{"compound": "Mg2SeTe", "space_group": "R3m", "system": "Bi substituting for Se, 1 in 16", "method": "DFT (PBEsol)", "total spin magnetic moment of the cell [Bohr magnetons]": 1, "maximum local spin moment [Bohr magnetons]": 0.295}
{"compound": "CaPtPdGe2", "space_group": "I-4m2", "method": "MACE-MPA-0 (machine-learned potential)", "average volume per atom [Å³/atom]": 19.1}
{"compound": "CoRuP2", "space_group": "P21/m", "system": "(001)-oriented surface, 11.5 Å film", "method": "HSE06 hybrid DFT", "remark": "doubtful: it includes the strain energy of another functional's geometry", "specific surface energy [J m⁻²]": 1.84}
{"compound": "SrCo2Sb2", "space_group": "I4/mmm", "method": "BEEF-vdW", "magnetic moment [μB/atom]": 0.33}
{"compound": "WPd4", "space_group": "I4/m", "method": "PET-OMat-S (machine-learned potential)", "remark": "without LO-TO splitting", "highest phonon wavenumber at q = 0 (without LO–TO splitting) [cm⁻¹]": 211}
{"compound": "MnGa2S3Te", "space_group": "P1", "system": "Zn_Ga (site 1 of 2), 1 in 10", "method": "r2SCAN meta-GGA", "unit-cell parameter a [angstrom]": 5.529, "unit-cell edge length b [angstrom]": 5.697, "lattice parameter c [angstrom]": 6.513, "average bond length at the dopant site (4 nearest neighbors) [angstrom]": 2.406, "relative change in volume per atom [%]": -0.276}
{"compound": "MgLaPtIn3", "space_group": "Pmma", "method": "MACE-MPA-0 (machine-learned potential)", "E_f [eV per atom]": -0.60}
{"compound": "Ba2MgAu6Si", "space_group": "R-3m", "system": "(10-10) surface, 7.8 Å film", "method": "PET-OMAD-S (machine-learned potential)", "specific surface energy [J m⁻²]": 0.68}